Computed values

When a (011)-oriented surface of Ga$_2$Y$_4$O$_9$ [P2$_1$/c, No. 14] is calculated with DFT-r2SCAN, the surface energy is 1.3 J/m².
We ran DFT-r2SCAN on pyrochlore Y2Ti2O7 [Fd-3m] and found that its calculated least direct gap is 3.30 eV.
We ran DFT-r2SCAN on antifluorite Rb2O [Fm-3m] and found that its calculated band gap is 1.8 eV.
We ran DFT-r2SCAN on a (114)-oriented surface of Mn$_5$B$_3$ [I4/mcm, No. 140] and found that its surface energy is 2.5 J/m².
When TaS [P-6m2, No. 187] is calculated with DFT-r2SCAN, the volume is 15 Å³ per atom.
When a V$_\text{O}^{0}$ center in Cu$_2$PbO$_2$ [C2/c, No. 15] is calculated with DFT-r2SCAN, the change of the net moment by a vacancy is 0.00 μB.
When Ir$_7$Mn [Fm-3m, No. 225] is calculated with DFT-r2SCAN, the magnetisation is 0.00 T and the size of the spin polarisation at Fermi level is 0.00 %.
We ran DFT-r2SCAN on a (10-14)-oriented surface of NiGeB$_2$O$_6$ [R-3, No. 148] and found that its ionization energy is 7.1 eV.